DFT results

| Crystal | Space group | Case | Functional | Vacuum work function [eV] |
|---|---|---|---|---|
| LuCo(101) surface | I4₁/amd | - | r²SCAN | 2.94 |
| MnFe₂(110) surface | Fd3̄m | - | r²SCAN | 3.90 |
| Nb₅MoBiSb(120) surface | Pmm2 | - | r²SCAN | 4.08 |
| Ti₄ZnN₂(130) surface | Cmcm | - | r²SCAN | 3.80 |
| CrTc₂O₂F₇(101̄) surface | C2 | - | r²SCAN+U | 6.14 |
| VMn₂C(111) surface | Pnma | - | r²SCAN | 3.79 |
| TiNiSi(202̄1) surface | P6̄2m | - | r²SCAN | 4.39 |
| Ac₂CoN₂(110) surface | I4/mmm | - | PBEsol | 2.27 |
| LiTaNb2N4 | Pnnm | (121) surface | r²SCAN | 4.07 |
| Nb₆BiSb(100) surface | Fmmm | - | r²SCAN | 3.78 |
| MoMn₄Ru₃(112̄0) surface | P6̄m2 | - | r²SCAN | 4.04 |
| Mn₃Pd(010) surface | Immm | - | r²SCAN | 3.82 |